Computed values

| Compound | Case | Theory | Remark | Bader charge of the reacting O atom at the transition state [e] | Bader charge of the reacting H atom at the transition state [e] | Bader charge of the reacting Ru atom at the transition state [e] | Bader charge of the reacting C atom at the transition state [e] |
|---|---|---|---|---|---|---|---|
| methylated amorphous SiO2 (a model of SiOCH), with 2.8 Si-CH3 and 1.4 OH per nm² | reaction O-H* + RuCpEt(CO)2 → O-Ru(C5H5)(CO)2* + C2H6 (RuCpEt(CO)2 = dicarbonyl(cyclopentadienyl)(ethyl)ruthenium) at a full inhibitor layer of (dimethylamino)trimethylsilane (bound by SiMe3(NMe2) + H* → SiC3H9* + C2H7N; 0.7 per nm²), 1.45 nm² cell | r²SCAN+rVV10 | an unconfirmed saddle; one patch of a glass that a learned potential made; the slab may have a lower form | -1.54 | 0.33 | 0.91 | -0.34 |